Calculated properties

Hf4Zr2C3O2 (C2)
functional: HSE06
average DOS within approximately ±0.4 eV of the Fermi level: 0.229 states/eV per atom
ΔH_mix relative to Zr6C3O2 (C2/m) and Hf6C3O2 (C2/m): -3.429 meV per atom

MgTiTa (P4/nmm), Al substituting for Mg, 12.5% Al
functional: r2SCAN
average DOS within approximately ±0.4 eV of the Fermi level: 0.886 states/eV per atom